- scandium molybdenum oxide (Sc2MoO6) [No. 136]: the study of doping limits (r²SCAN, against HSE06's band edges) n-type Fermi-level limit below EC 0.038 eV, p-type doping limit above the VBM 1.80 eV
- lead zirconium ruthenium oxide (Pb15Zr16RuO48) [No. 1]: DFT-r2SCAN crystal density 7.73 g/cc, energy relative to competing phases 59 meV atom⁻¹, cohesive energy Ec 6.13 eV per atom
- BeCdP4Si2 [No. 82]: DD-RSH-CAM computed DD-RSH-CAM band gap 2.07 eV
- magnesium vanadium oxide (MgVO2) [No. 141]: r²SCAN+U crystal density 4.58 g/cc, energy relative to competing phases 9 meV atom⁻¹